{"formula": "AlBe4CuO6", "sg": "P63/mmc", "xc": "r²SCAN+U", "crystallographic density Dx [g/cc]": 3.95, "decomposition energy ΔEd (compound minus competing phases) [meV atom⁻¹]": 9}